DFT (PBEsol) predicts that Au4ZrHf [C2/m, no. 12] has a shortest interatomic distance d_min of 2.864 Å.
DFT (PBEsol) gives Ge2STe [Cm, no. 8] a shortest interatomic distance d_min of 2.508 Å.
DFT-LDA gives thortveitite-type Sc2Si2O7 a shortest interatomic distance d_min of 1.611 Å.
DFT (PBEsol) predicts that Fe4Cr3 [C2/m, no. 12] has a shortest interatomic distance d_min of 2.353 Å.
DFT (PBEsol) gives Sn2Pb2Ga [P2/c, no. 13] a shortest interatomic distance d_min of 2.880 Å.
DFT (PBE) gives AgAl3 [C2/m] a shortest interatomic distance d_min of 2.813 Å.
DFT (PBE) gives WNbSi4 [C2/m, no. 12] a shortest interatomic distance d_min of 2.646 Å.
DFT (PBE) predicts that Cu4AgCo2 [C2/m, no. 12] has a shortest interatomic distance d_min of 2.309 Å.
DFT (PBE) gives baddeleyite (ZrO2) a shortest interatomic distance d_min of 2.060 Å.
DFT (r2SCAN) gives MoW2Ta2 [Cm, no. 8] a shortest interatomic distance d_min of 2.745 Å.
DFT (PBE) gives ZrTi5N6 [C2/m] a shortest interatomic distance d_min of 2.065 Å.
DFT (PBEsol) predicts that CoReSi2 [P2_1, no. 4] has a shortest interatomic distance d_min of 2.292 Å.